[r²SCAN] ZnMg3Ca4 [P4/mmm]: ρλ figure of merit along the worst transport axis = 12.9 ×10⁻¹⁶ Ω m²
[r²SCAN] AlAgIrLa2 [P2_1/m]: ρλ figure of merit along the worst transport axis = 28.4 ×10⁻¹⁶ Ω m²